Computed values

crystal & symmetry & method & lattice parameter along the a axis [Å] & unit-cell parameter b [Å] & lattice parameter c [Å] & density ρ [g/cc] & mean distance to the closest neighbouring atom [Å] & mean Ta–neighbor distance (8 nearest neighbors) [Å] \\
\hline
TaNb$_2$W$_5$ & Cmcm & DFT (r2SCAN) & 6.419 & 12.86 & 6.425 & 16.10 & 2.774 & 2.796 \\